AlN(0001) with every top Al capped, three quarters by OH and one quarter by H2O, recoil ejection of Al(OH) from the surface, kick along the outward normal to the group Al(OH) as a whole, which has 3 Al-N bonds to the surface and whose Al lies 2.28 Å below the highest atom, 1.00 nm² cell at 0 K by r2SCAN molecular dynamics (remark: not checked against measurements) => estimated outward kinetic energy of the ejected Al(OH) after a recoil of 13.31 eV 0.85 eV, estimated outward kinetic energy of the ejected Al(OH) after a recoil of 14.04 eV 1.41 eV